Simulation summary

With DFT (r2SCAN), we obtain for Ta2V3Si3 in I4cm a shear modulus G of 140 GPa and an elastic modulus (E) of 344 GPa.